First-principles data

Ba3CrN3 [P63/m], (0001) surface, no spin by r2SCAN -> surface energy 0.6 J/m²
ReTiSi4 [P4/mmm, no. 123], (111) surface by r2SCAN -> surface energy 1.9 J/m²